First-principles data

compound & symmetry & system & functional & calculated smallest valence-to-conduction band gap at the same k-point [eV] \\
\hline
CdSeSnTe & Pmn2₁ & in the unit cell of SnGeSeTe & HSE06 & 1.162 \\